DFT results

Crystal, Symmetry, Functional, Result
tetragonal VMn5Ga2, I4/mmm, r2SCAN, μ_0M_s 0.81 T; spin polarization at E_F 1 %
tetragonal Na2PaCl6, P42/mnm, r²SCAN+rVV10, μ_0M_s 0.046 T
monoclinic BaSrVS4, P21/m, r²SCAN+rVV10, μ_0M_s 0.064 T
monoclinic Y5Bi2, C2/c, r²SCAN+rVV10, μ_0M_s 0.15 T; spin polarization at E_F 33 %
tetragonal VMn2Rh, P4/mmm, r2SCAN, μ_0M_s 0.90 T; spin polarization at E_F 23 %
RbCeCu2F8, I422, r²SCAN+U, μ_0M_s 0.064 T
orthorhombic CsCeSiS4, Pnma, r²SCAN+rVV10, μ_0M_s 0.061 T
monoclinic Na3Cr2SbTe6, C2/m, r²SCAN+rVV10, μ_0M_s 0.21 T
Ca3MnNi8, R3m, r2SCAN, μ_0M_s 0.48 T; spin polarization at E_F -50 %
henmilite Ca2Cu[B(OH)4]2(OH)4, P-1, r2SCAN, μ_0M_s 0.049 T
monoclinic Zr3NbMn8, Cm, r2SCAN, μ_0M_s 0.30 T; spin polarization at E_F 37 %
rhombohedral Sc2FeAl3, R-3m, r2SCAN, μ_0M_s 0.33 T; spin polarization at E_F 15 %
Zr3AuZn8, R3m, r2SCAN, μ_0M_s 0.10 T; spin polarization at E_F -14 %
triclinic K2Ni(H2P2O7)2·2H2O, P-1, r²SCAN+U, μ_0M_s 0.066 T
monoclinic Li4GeRuO6, C2, r2SCAN, μ_0M_s 0.22 T
tetragonal YNi9Cu2, P4/mbm, r2SCAN, μ_0M_s 0.41 T; spin polarization at E_F -42 %
trigonal TlMnInF6, P-31c, r²SCAN+U, μ_0M_s 0.36 T
monoclinic La3GaAl3, C2/m, r2SCAN, μ_0M_s 0.069 T; spin polarization at E_F 45 %
MgTi2CrIr2Al2, P-4m2, r2SCAN, μ_0M_s 0.10 T; spin polarization at E_F 98 %
rhombohedral Rb3Ce3MgSe8, R-3m, r²SCAN+rVV10, μ_0M_s 0.024 T; spin polarization at E_F 100 %
monoclinic EuB3O6, C2/c, r2SCAN, μ_0M_s 0.70 T
trigonal Ba6IrAg, P-31c, r2SCAN, μ_0M_s 0.016 T; spin polarization at E_F -7 %
rhombohedral CaCo(SeO4)2, R-3, r²SCAN+U, μ_0M_s 0.24 T
monoclinic CsPuVSe4, P21/m, r²SCAN+rVV10, μ_0M_s 0.33 T